Simulation summary

Formula; Case; Method; Remark; Result
bare Mo(110) surface; "surface Mo atom (bonded to 10 Mo, and to Cl and Ta of the adsorbate; 0.1 Å above the adsorbate-free surface's top heavy atom; one of 4 alike) beside reacted TaCl5 (split into Cl3Ta (on Mo) and 2 × Cl (on Mo)), coverage 0.89 per nm²"; RPBE ΔSCF on r²SCAN+rVV10 geometries; "its lab check passed, but had no case like this; other products may be lower"; "Mo 3d5/2 core-level binding energy relative to E_F (calibrated against one experimental peak) 227.76 eV; Mo 3d5/2 relative binding energy (substrate line set to zero) -0.14 eV"
clean NiSi(010) surface (indexed in Pnma with b as the shortest axis); "Mo atom (in C5MoO5; bonded to 5 C, and to Si and 2 Ni of the surface) of reacted Mo(CO)6 (split into C5MoO5 (on Ni and Si) and CO (on Ni)), coverage 0.89 per nm²"; PBEsol ΔSCF on r²SCAN+rVV10 geometries; "its lab check passed, but had no case like this; the thin slab distorts; the surface is metastable, as it has a lower form; its calibration, in a metal, may not carry over; other products may be lower; less sure for a transition metal in a compound"; Mo 3d5/2 core-level binding energy relative to E_F (calibrated against one experimental peak) 228.06 eV
OH-terminated m-ZrO2(-111) (4.5 bridging OH nm⁻²); Mo atom (bonded to 6 C) of intact adsorbed Mo(CO)6, coverage 0.75 per nm²; r²SCAN ΔSCF on r²SCAN+rVV10 geometries; "its lab check passed, but had no case like this; its calibration, in a metal, may not carry over; less sure for a transition metal in a compound"; Mo 3d5/2 XPS binding energy referred to the vacuum level of the surface before adsorption and calibrated to a single measured peak 234.25 eV